DFT results

## hcp Rh in P63/mmc, (11-20) surface, 8.2 Å film
rev-vdW-DF2 results
WF: 4.5 eV
measured: Rh (Fm-3m): work function = 4.6 eV (photoelectric)